Relaxed structures from a DFT study of Ge on Al's site at the threading screw (c-type) dislocation in AlN (P63mc)

They can include metastable forms and reference structures, such as a clean host or a free molecule. Learned potentials proposed many of the starting structures, and made any amorphous part.

The defect in the dipole's cell (Al335GeN336, charge +1), relaxed in r2SCAN:
672
Lattice="17.0646 -18.8737 2.4891 20.2065 18.8737 -2.4891 0 0 9.9566" pbc="T T T"
N 26.643 11.685 -1.418
N 17.376 11.669 -1.332
N 15.839 14.321 -1.319
N 20.459 11.69 -1.207
N 23.551 11.694 -1.236
N 18.909 14.4 -1.103
N 22.005 14.403 -1.052
Al 14.228 9.878 -1.026
Al 26.67 9.885 -0.871
Al 15.801 7.216 -0.826
Al 17.352 9.875 -0.768
Al 15.795 12.525 -0.831
N 20.45 17.107 -0.797
Al 25.114 7.194 -0.741
Al 20.454 9.883 -0.655
Al 23.56 9.889 -0.69
Al 25.119 12.58 -0.676
Al 17.348 4.5 -0.556
Al 18.901 7.186 -0.647
Al 22.008 7.189 -0.619
Al 18.901 12.576 -0.626
Al 22.009 12.582 -0.576
Al 20.453 4.495 -0.463
Al 23.569 4.495 -0.514
Al 17.343 15.259 -0.521
Al 20.456 15.274 -0.393
Al 18.904 1.807 -0.229
Al 22.015 1.806 -0.216
N 4.913 4.508 -0.111
N 31.186 1.856 0.011
Al 23.525 -0.883 0.121
Al 1.803 0.887 0.087
Al 4.898 0.885 0.086
Al 35.964 0.886 0.139
N 7.979 4.614 0.092
Al 14.119 -0.923 0.199
Al 7.94 0.928 0.246
N 9.334 2.074 0.169
N 32.832 4.52 0.219
Al 26.567 -0.918 0.31
Al 32.772 0.953 0.271
N 9.598 7.205 0.399
Al 15.77 -3.578 0.495
Al 25.074 -3.596 0.533
Al 6.454 3.596 0.477
N 11.155 9.888 0.54
N 11.066 -4.498 0.6
N 11.159 4.502 0.585
N 29.787 -4.502 0.667
Al 29.702 -1.499 0.724
Al 11.064 1.499 0.671
N 29.707 4.503 0.693
Al 12.666 -3.526 0.824
Al 7.978 6.347 0.804
N 12.709 7.201 0.757
Al 26.597 -6.348 0.893
Al 31.31 3.541 0.906
Al 9.447 3.771 0.878
N 28.187 7.194 0.887
N 14.257 9.897 0.876
Al 28.07 -3.768 0.951
N 12.874 1.959 1.036
N 26.632 9.879 1.028
N 7.976 -4.483 1.054
N 31.497 -1.964 1.107
N 26.621 4.487 1.136
N 14.282 4.551 1.094
N 15.817 7.208 1.075
N 17.359 9.898 1.131
N 15.799 12.6 1.066
Al 11.131 -6.28 1.179
N 9.561 -1.733 1.219
Al 11.117 6.3 1.164
N 25.082 7.189 1.155
N 20.449 9.894 1.246
N 23.54 9.896 1.21
N 25.088 12.597 1.226
Al 9.572 -8.984 1.321
Al 29.735 -6.31 1.264
N 4.899 -4.474 1.344
N 28.191 1.736 1.308
N 17.347 4.471 1.343
Al 29.779 6.289 1.288
N 18.901 7.181 1.253
N 21.994 7.184 1.283
Al 12.67 8.991 1.315
N 18.902 12.605 1.274
N 21.995 12.603 1.324
N 20.444 4.472 1.438
N 23.543 4.476 1.389
N 17.346 15.304 1.372
Al 9.565 -3.614 1.509
N 6.427 -1.773 1.525
Al 28.221 8.987 1.47
Al 14.217 11.678 1.473
N 20.444 15.303 1.506
Al 8.016 -6.296 1.551
Al 31.319 -3.694 1.598
N 34.412 -1.757 1.629
N 15.771 1.746 1.579
N 25.066 1.774 1.581
Al 28.207 3.631 1.601
Al 12.704 3.678 1.556
Al 14.236 6.339 1.573
Al 26.66 6.303 1.645
Al 15.786 8.999 1.619
N 3.348 -1.768 1.666
N 18.882 1.767 1.672
N 21.986 1.769 1.685
Al 25.104 8.986 1.72
Al 17.341 11.68 1.746
Al 26.652 11.655 1.665
Al 15.785 14.364 1.743
Al 17.335 6.292 1.812
Al 18.894 8.984 1.799
Al 22.001 8.988 1.835
Al 23.554 11.684 1.841
Al 6.469 -3.607 1.913
Al 15.773 3.603 1.913
Al 20.445 6.29 1.914
Al 23.552 6.295 1.866
Al 20.448 11.682 1.869
N 17.305 -0.931 1.992
N 20.429 -0.925 1.986
N 23.535 -0.93 2.027
N 1.794 0.926 1.987
N 4.898 0.931 1.992
N 35.945 0.93 2.033
Al 25.104 3.612 1.974
Al 18.889 14.374 1.974
Al 22.002 14.377 2.025
Al 3.359 -3.6 2.073
N 14.096 -0.977 2.118
N 7.944 0.942 2.111
Al 18.884 3.598 2.076
Al 21.994 3.6 2.095
Al 7.884 -0.885 2.219
N 26.584 -0.939 2.178
Al 32.79 -0.949 2.198
Al 10.672 -0.716 2.201
Al 14.138 0.944 2.186
N 32.748 0.966 2.188
N 18.866 -14.374 2.329
N 18.874 -3.61 2.262
N 21.989 -3.611 2.283
Al 4.894 -0.909 2.333
Al 29.312 0.724 2.277
Al 17.317 0.908 2.337
Al 26.511 0.891 2.293
Al 20.438 17.067 2.271
N 15.745 -14.368 2.425
N 20.431 -6.293 2.441
N 15.754 -3.617 2.39
N 25.1 -3.619 2.439
Al 1.802 -0.907 2.373
Al 35.963 -0.908 2.372
Al 20.429 0.909 2.373
Al 23.521 0.912 2.37
N 10.975 1.001 2.433
N 6.471 3.622 2.383
N 17.315 -11.684 2.513
N 20.426 -11.677 2.483
N 18.875 -8.987 2.519
N 17.32 -6.297 2.492
N 23.546 -6.301 2.539
N 29.597 -1.018 2.516
N 23.522 -11.647 2.602
N 15.767 -8.997 2.632
N 21.981 -8.977 2.553
N 14.201 -11.67 2.694
N 25.099 -8.996 2.734
N 14.208 -6.336 2.691
N 12.637 -3.679 2.729
Al 15.742 -1.767 2.729
Al 18.87 -1.781 2.668
Al 21.977 -1.782 2.689
Al 3.353 1.784 2.671
N 9.552 3.698 2.738
N 8.023 6.327 2.704
N 26.645 -6.327 2.793
N 28.173 -3.702 2.81
Al 25.056 -1.785 2.823
Al 6.434 1.787 2.771
Al 34.395 1.775 2.782
N 31.286 3.686 2.809
Al 17.319 -15.289 2.874
Al 20.421 -15.293 2.852
N 12.641 -8.988 2.887
Al 20.428 -4.477 2.916
Al 14.214 -15.279 3.048
Al 18.877 -12.593 3.031
N 11.074 -11.674 2.999
Al 17.328 -4.477 2.968
Al 23.527 -4.485 3.006
Al 9.491 1.852 3.042
Al 4.907 4.487 2.964
Al 15.775 -12.586 3.135
Al 21.97 -12.586 3.077
Al 17.334 -9.893 3.144
Al 20.426 -9.885 3.107
Al 18.881 -7.182 3.071
Al 21.974 -7.177 3.1
N 11.083 -6.299 3.08
Al 28.09 -1.867 3.118
N 11.158 6.278 3.065
Al 23.512 -9.872 3.223
N 9.532 -8.986 3.22
Al 15.791 -7.2 3.194
N 29.777 -6.282 3.164
Al 14.243 -4.535 3.176
Al 7.976 4.523 3.224
N 29.735 6.305 3.189
N 12.709 8.972 3.216
Al 14.231 -9.882 3.326
Al 25.065 -7.203 3.281
Al 26.589 -4.528 3.296
Al 12.727 -1.956 3.316
Al 32.892 4.545 3.256
Al 12.672 -12.572 3.382
N 9.421 -3.721 3.378
Al 31.372 1.967 3.388
N 28.191 8.994 3.37
N 14.262 11.674 3.369
Al 26.63 -9.882 3.473
Al 12.679 -7.196 3.478
N 7.954 -6.327 3.451
N 31.283 -3.535 3.521
N 12.671 3.523 3.453
N 28.075 3.725 3.467
N 14.251 6.272 3.467
N 26.609 6.333 3.546
Al 9.564 7.19 3.47
N 15.809 8.976 3.517
Al 11.122 -9.888 3.625
Al 28.178 -7.198 3.582
N 25.08 8.997 3.62
Al 11.121 9.882 3.622
N 17.366 11.68 3.64
N 26.633 11.673 3.566
N 15.827 14.381 3.615
Al 11.1 -4.509 3.665
Al 11.074 4.495 3.682
N 17.35 6.268 3.711
N 18.906 8.975 3.697
N 21.997 8.984 3.736
N 23.547 11.7 3.742
Al 9.566 -7.203 3.837
Al 29.661 -4.518 3.768
N 6.424 -3.574 3.823
N 10.962 -1.372 3.798
N 15.789 3.562 3.804
Al 29.747 4.521 3.76
N 20.446 6.272 3.813
N 23.536 6.278 3.768
Al 12.662 7.186 3.847
N 20.454 11.692 3.771
N 29.613 1.363 3.872
N 25.076 3.576 3.883
N 18.903 14.4 3.876
N 22.006 14.405 3.926
N 3.334 -3.571 3.973
N 18.889 3.572 3.974
N 21.985 3.572 3.994
Al 28.215 7.21 3.956
Al 14.225 9.876 3.956
N 7.9 -0.867 4.067
N 32.734 -0.907 4.123
N 14.129 0.866 4.101
N 26.546 0.869 4.139
Al 14.199 4.484 4.148
Al 26.661 9.881 4.111
Al 15.789 12.559 4.13
Al 7.966 -4.591 4.17
Al 9.285 -2.052 4.203
N 4.875 -0.876 4.232
N 17.313 0.876 4.23
Al 15.777 7.186 4.152
Al 25.089 7.221 4.239
Al 17.34 9.875 4.207
N 20.465 17.105 4.171
Ge 31.075 -1.777 4.274
N 1.783 -0.878 4.272
N 35.928 -0.877 4.267
N 20.43 0.88 4.272
N 23.521 0.877 4.269
Al 12.461 1.763 4.256
Al 27.927 2.056 4.28
Al 26.608 4.597 4.25
Al 18.886 7.184 4.328
Al 20.446 9.885 4.323
Al 23.551 9.898 4.289
Al 25.117 12.584 4.302
Al 4.899 -4.501 4.423
Al 17.315 4.49 4.419
Al 21.994 7.193 4.36
Al 18.897 12.575 4.353
Al 22.006 12.585 4.403
Al 20.434 4.495 4.515
Al 23.539 4.503 4.468
Al 17.342 15.259 4.463
N 15.809 -1.823 4.624
N 18.899 -1.81 4.567
N 22.015 -1.809 4.59
N 3.376 1.81 4.572
Al 15.71 1.801 4.598
Al 20.459 15.273 4.583
Al 3.343 -1.807 4.749
Al 6.43 -1.807 4.661
N 25.152 -1.808 4.724
Al 34.357 -1.825 4.652
N 6.514 1.809 4.672
Al 18.864 1.805 4.742
Al 25.063 1.812 4.717
N 34.447 1.828 4.679
N 17.31 -15.259 4.774
N 20.424 -15.261 4.753
N 20.448 -4.496 4.817
Al 21.977 1.808 4.769
N 14.193 -15.254 4.942
N 18.876 -12.576 4.931
N 17.336 -4.504 4.867
N 23.571 -4.499 4.909
N 9.696 1.857 4.899
N 4.937 4.499 4.867
N 15.761 -12.571 5.035
N 21.985 -12.569 4.979
N 17.33 -9.893 5.044
N 20.437 -9.881 5.008
N 18.887 -7.192 4.972
N 21.998 -7.185 5.001
N 28.313 -1.867 4.972
N 23.543 -9.874 5.122
N 15.79 -7.223 5.093
N 14.268 -4.612 5.072
N 12.913 -2.072 5.149
Al 17.351 -0.883 5.065
Al 20.448 -0.884 5.064
Al 23.56 -0.88 5.113
Al 1.821 0.887 5.065
Al 4.934 0.882 5.075
Al 35.997 0.888 5.104
N 8.057 4.515 5.114
Al 17.313 -17.087 5.177
N 14.211 -9.872 5.225
N 25.111 -7.203 5.178
N 26.687 -4.52 5.188
Al 14.308 -0.926 5.225
Al 26.746 -0.91 5.24
Al 8.127 0.922 5.175
N 31.554 2.096 5.22
N 32.911 4.624 5.153
N 12.651 -12.532 5.273
Al 18.893 -3.577 5.341
Al 32.956 0.992 5.329
Al 18.875 -14.392 5.407
N 26.668 -9.889 5.371
N 12.649 -7.201 5.38
Al 21.996 -3.578 5.361
N 9.611 7.193 5.368
Al 15.774 -14.388 5.502
N 11.091 -9.883 5.526
N 28.234 -7.206 5.48
Al 20.437 -6.275 5.52
Al 15.795 -3.594 5.456
Al 25.101 -3.58 5.529
Al 6.478 3.58 5.471
N 11.158 9.881 5.521
Al 17.334 -11.692 5.591
Al 20.427 -11.685 5.561
Al 18.885 -8.983 5.597
Al 21.977 -8.975 5.634
Al 17.343 -6.283 5.567
Al 23.538 -6.28 5.621
N 11.088 -4.498 5.565
Al 11.183 -1.498 5.649
N 11.179 4.498 5.576
Al 23.513 -11.671 5.69
Al 15.798 -8.997 5.712
N 9.537 -7.196 5.738
N 29.797 -4.517 5.653
Al 29.831 1.52 5.719
N 29.732 4.509 5.66
N 12.706 7.187 5.743
Al 14.237 -11.667 5.766
Al 25.08 -8.99 5.813
Al 14.269 -6.344 5.784
Al 9.58 3.526 5.8
Al 8.018 6.292 5.775
Al 26.637 -6.3 5.866
Al 12.8 -3.768 5.858
Al 28.195 -3.538 5.883
Al 31.446 3.791 5.948
N 28.186 7.211 5.857
N 14.261 9.878 5.854
Al 12.679 -8.989 5.965
N 9.372 -1.957 6.015
N 14.269 4.482 6.031
N 15.811 7.184 6.047
N 26.642 9.903 6.01
N 15.843 12.54 6.029
Al 11.125 -11.671 6.085
Al 11.13 -6.297 6.144
N 7.964 -4.548 6.074
N 28.022 1.964 6.092
N 25.079 7.212 6.139
N 17.368 9.872 6.105
N 31.237 -1.785 6.195
N 12.684 1.734 6.196
N 26.61 4.556 6.155
Al 11.114 6.279 6.154
N 18.904 7.174 6.229
N 20.454 9.891 6.225
N 23.543 9.906 6.19
N 25.102 12.609 6.202
Al 9.573 -8.986 6.297
Al 29.73 -6.301 6.259
N 4.898 -4.468 6.322
N 17.347 4.473 6.321
Al 29.777 6.312 6.256
N 21.997 7.184 6.261
Al 12.673 8.979 6.294
N 18.915 12.594 6.254
N 22.005 12.604 6.303
N 20.449 4.47 6.416
N 23.545 4.473 6.368
Al 28.228 9.002 6.448
Al 14.236 11.66 6.438
N 17.379 15.297 6.369
Al 9.543 -3.676 6.536
N 15.82 1.773 6.503
Al 12.681 3.614 6.485
Al 14.23 6.294 6.526
N 20.468 15.303 6.482
Al 8.01 -6.337 6.553
Al 31.29 -3.661 6.553
N 34.44 -1.771 6.553
N 6.475 -1.744 6.557
N 25.119 1.748 6.613
N 18.9 1.769 6.644
Al 28.185 3.686 6.618
Al 26.657 6.347 6.646
Al 15.788 8.98 6.592
Al 26.676 11.69 6.644
N 3.364 -1.765 6.65
N 22.007 1.766 6.67
Al 25.109 9.007 6.703
Al 17.363 11.646 6.723
Al 15.847 14.274 6.727
Al 17.337 6.29 6.79
Al 23.557 6.296 6.844
Al 18.902 8.974 6.777
Al 22.007 8.988 6.813
Al 20.46 11.678 6.848
Al 23.566 11.692 6.82
Al 6.474 -3.602 6.893
Al 15.779 3.607 6.891
Al 20.449 6.288 6.892
N 17.35 -0.93 6.97
N 20.457 -0.925 6.965
N 23.58 -0.931 7.008
N 1.819 0.926 6.965
N 4.941 0.933 6.97
N 35.986 0.934 7.009
Al 25.114 3.609 6.954
Al 18.919 14.366 6.953
Al 22.021 14.378 7.003
N 17.325 -17.061 7.077
Al 3.363 -3.597 7.055
N 14.303 -0.941 7.09
N 8.15 0.978 7.096
Al 18.891 3.599 7.051
Al 22.002 3.598 7.077
N 18.891 -3.61 7.241
N 26.79 -0.973 7.162
Al 8.11 -0.943 7.165
Al 30.18 -0.73 7.218
Al 11.578 0.715 7.18
Al 14.366 0.885 7.199
Al 26.747 0.952 7.23
N 32.953 0.961 7.175
N 18.881 -14.374 7.308
N 22.005 -3.612 7.26
Al 4.932 -0.907 7.315
Al 36.008 -0.905 7.348
Al 33.058 -0.842 7.308
Al 17.355 0.91 7.311
Al 20.483 17.066 7.258
N 15.771 -14.359 7.402
N 20.44 -6.296 7.42
N 15.778 -3.62 7.362
N 25.124 -3.617 7.424
N 11.271 -1.001 7.413
Al 1.821 -0.907 7.351
Al 20.45 0.909 7.351
Al 23.563 0.909 7.353
N 6.492 3.618 7.367
N 17.327 -11.679 7.491
N 20.438 -11.682 7.462
N 18.883 -8.988 7.497
N 21.992 -8.985 7.533
N 17.331 -6.299 7.468
N 23.555 -6.3 7.52
N 29.943 0.985 7.455
N 23.547 -11.677 7.586
N 15.778 -8.987 7.612
Al 18.898 -1.781 7.649
Al 3.379 1.784 7.646
N 14.226 -11.637 7.666
N 25.106 -9.003 7.71
N 14.225 -6.323 7.685
N 12.696 -3.695 7.718
Al 15.815 -1.784 7.75
Al 22.005 -1.783 7.665
Al 6.506 1.769 7.706
N 9.609 3.68 7.706
N 8.037 6.336 7.667
Al 20.437 -15.294 7.83
N 26.662 -6.339 7.756
N 28.234 -3.682 7.786
Al 25.132 -1.768 7.76
Al 34.477 1.81 7.815
N 31.339 3.698 7.806
Al 17.335 -15.289 7.853
N 12.647 -8.977 7.865
Al 17.343 -4.482 7.943
Al 20.441 -4.479 7.895
Al 4.919 4.479 7.946
Al 14.24 -15.256 8.007
Al 18.885 -12.593 8.01
N 11.088 -11.659 7.988
Al 18.889 -7.183 8.05
N 11.088 -6.274 8.045
Al 23.541 -4.48 7.987
Al 12.756 -1.85 8.022
Al 15.788 -12.576 8.11
Al 21.982 -12.595 8.059
Al 17.341 -9.89 8.124
Al 20.433 -9.889 8.086
Al 21.983 -7.181 8.078
Al 31.384 1.859 8.109
N 11.162 6.298 8.056
Al 23.525 -9.89 8.199
N 9.537 -8.966 8.198
Al 15.803 -7.194 8.181
N 29.783 -6.302 8.16
Al 14.272 -4.519 8.204
Al 26.623 -4.541 8.227
Al 8.004 4.535 8.153
N 29.738 6.283 8.156
N 12.711 8.983 8.193
Al 14.243 -9.862 8.307
Al 25.075 -7.207 8.251
Al 9.521 1.957 8.293
Al 32.918 4.532 8.285
N 28.195 8.983 8.348
N 14.266 11.671 8.339
Al 12.713 -12.514 8.369
Al 26.633 -9.894 8.449
N 7.995 -6.268 8.448
N 31.451 -3.719 8.421
N 9.575 -3.521 8.433
Al 28.142 -1.957 8.359
N 12.824 3.722 8.355
N 14.291 6.327 8.427
Al 12.683 -7.184 8.451
N 28.217 3.526 8.519
N 26.648 6.278 8.541
Al 9.566 7.194 8.453
N 15.82 8.993 8.493
Al 11.125 -9.871 8.607
Al 28.184 -7.203 8.567
Al 11.146 4.508 8.642
N 25.095 8.983 8.6
Al 11.119 9.878 8.599
Al 11.173 -4.492 8.663
Al 29.767 -4.514 8.723
N 17.364 6.276 8.692
N 23.55 6.27 8.743
N 18.915 8.973 8.678
N 22.004 8.981 8.714
Al 9.584 -7.182 8.828
N 6.458 -3.559 8.783
N 29.926 -1.389 8.822
N 11.284 1.373 8.776
N 15.821 3.575 8.801
N 25.105 3.564 8.845
Al 29.813 4.504 8.756
N 20.458 6.271 8.792
Al 12.679 7.2 8.813
Al 28.231 7.196 8.946
N 3.358 -3.57 8.953
N 14.346 0.868 9.046
N 18.911 3.572 8.951
N 22.007 3.571 8.975
Al 8.048 -4.482 9.128
N 8.119 -0.863 9.08
N 32.985 -0.868 9.133
N 26.751 0.865 9.148
Al 14.281 4.59 9.147
Al 31.6 -2.055 9.245
Al 9.788 -1.761 9.235
N 1.819 -0.878 9.25
N 4.935 -0.874 9.208
N 36.003 -0.875 9.246
N 17.37 0.877 9.21
N 23.575 0.875 9.245
Al 12.961 2.053 9.181
Al 26.683 4.496 9.21
N 20.46 0.879 9.25
Al 28.375 1.792 9.341
Al 4.933 -4.489 9.398
N 18.872 -1.808 9.55
N 3.35 1.812 9.545
Al 6.539 -1.799 9.577
N 21.988 -1.811 9.564
N 6.439 1.826 9.602
Al 15.817 1.807 9.639
Al 25.161 1.806 9.634
N 20.437 -15.261 9.73
Al 3.386 -1.804 9.721
N 15.732 -1.808 9.651
N 25.081 -1.823 9.656
Al 34.472 -1.818 9.695
N 34.376 1.82 9.711
N 17.323 -15.258 9.754
N 17.31 -4.496 9.846
N 20.432 -4.496 9.795
N 14.216 -15.241 9.911
N 18.878 -12.574 9.91
N 23.545 -4.507 9.887
N 12.547 -1.855 9.879
N 15.766 -12.562 10.011
N 21.989 -12.576 9.958
N 17.323 -9.882 10.023
N 20.432 -9.882 9.986
N 18.875 -7.188 9.951
N 21.987 -7.189 9.977
Al 20.429 -0.884 10.042
N 23.536 -9.882 10.096
N 15.765 -7.193 10.078
N 26.611 -4.611 10.123
N 14.189 -4.513 10.094
Al 17.314 -0.88 10.054
Al 17.341 -17.085 10.159
N 14.208 -9.868 10.206
N 25.087 -7.229 10.15
N 27.978 -2.059 10.201
N 12.664 -12.543 10.268
N 12.635 -7.192 10.349
Al 18.876 -3.576 10.319
Al 21.979 -3.579 10.339
Al 18.885 -14.39 10.385
N 26.665 -9.889 10.35
Al 15.788 -14.376 10.479
Al 20.429 -11.687 10.539
N 11.089 -9.883 10.504
N 28.221 -7.207 10.469
Al 17.331 -6.275 10.55
Al 20.428 -6.275 10.497
Al 17.336 -11.684 10.57
Al 18.881 -8.98 10.575
Al 21.973 -8.978 10.609
Al 23.525 -6.287 10.594
Al 23.517 -11.675 10.66
Al 15.788 -8.98 10.692
N 9.54 -7.189 10.725
Al 14.243 -11.663 10.754
Al 25.069 -9.004 10.79
Al 14.228 -6.29 10.756
Al 12.676 -8.979 10.943
Al 11.125 -11.675 11.058
N 17.301 -17.061 12.06
